Dy<sub>3</sub>Os<sub>4</sub>Zn<sub>5</sub>Al<sub>7</sub> (P6<sub>3</sub>/mmc), (11-20)-oriented surface by r2SCAN => surface energy 1.50 J m⁻²